[r2SCAN meta-GGA] NiGeO3 [Cmcm]: largest local magnetic moment (spin contribution) = 1.669 Bohr magnetons
[r2SCAN meta-GGA] rhombohedral KNbO3 (remark: doubtful): reciprocal of the direction-averaged inverse hole effective mass = 1.690 m0
[HSE06+D3] Kr [Fm-3m], at 4 GPa: energy at which optical absorption first reaches 10 per micrometre = 9.755 eV, R at 589 nm = 4.622 %, RI at 589 nm = 1.548, extinction coefficient κ (λ = 589 nm) = 0.000, RI at 193 nm = 1.654, extinction coefficient κ (λ = 193 nm) = 0.000 [experiment: Kr (solid, Fm-3m) at ambient pressure: refractive index = 1.346 (at 546.1 nm, solid at the triple point)]
[r2SCAN+D3(BJ)] GaBr2I [C2/m], at 4 GPa: longest Ga–X distance (X = first-shell neighbor) = 2.452 Å, volume strain ε_V = -19.89 %
[MACE-MPA-0 (machine-learned potential)] Sc2Ti3N4 [P-3m1], +2% biaxial strain parallel to (0001): elastic strain energy = 12.52 meV atom⁻¹, average in-plane stress (tensile positive) = 8.478 GPa
[r2SCAN meta-GGA] CoAg3Sn4 [P-3m1]: near-Fermi-level density of states (DOS, window half-width ≈ 0.2 eV) = 0.401 states/eV per atom
[SOGGA11-X] C12H10P2Te2 [P1], at 6 GPa: calculated bandgap = 2.32 eV
[DFT (PBEsol)] MnCr6Al5 [Cmmm] (remark: doubtful): magnetic moment = 1.06 Bohr magnetons per atom
[DFT (PBEsol)] Cu3AgGa5 [I-4m2]: calculated bandgap = 0.00 eV
[HSE06 hybrid DFT] Ga2Al2B3As7 [R3m], +3% biaxial strain in the (0001) plane, other dimensions held: calculated E_g^dir = 0.787 eV, elastic strain energy = 21.19 meV atom⁻¹, average in-plane stress (tensile positive) = 5.735 GPa
[PET-OMAD-S (machine-learned potential)] ZrNb4 [C2/m]: atomic volume = 18.3 A^3/atom
[rVV10] C8H4Cl2N2 [C2/c], at 2 GPa: calculated bandgap = 2.19 eV
[DFT (PBEsol)] Zn2HgS2Te [Imm2] (remark: without LO-TO splitting): highest Γ-point phonon frequency = 306 1/cm
[DFT-LDA] Au2ZnSiSe4 [Pmn21]: calculated E_g^dir = 1.012 eV
[MACE-MPA-0 (machine-learned potential)] IrNi3Cu4 [Cmm2]: modulus of rigidity (Hill average) = 65.46 GPa, polycrystalline Young's modulus (Hill) = 174.0 GPa, Poisson's ratio (Hill) = 0.329, longitudinal wave speed c_L in a polycrystal = 4.878 km s⁻¹, transverse sound velocity v_t of the polycrystalline aggregate = 2.461 km s⁻¹, Debye temperature from elastic constants = 359.3 K
[DFT (PBEsol)] O3-LiCrO2, uniaxial strain ∥ [0001]: +0.8% (remark: not the ground state): wavenumber of the lowest-lying optical phonon at the Brillouin zone centre (negative if imaginary) = 222.0 1/cm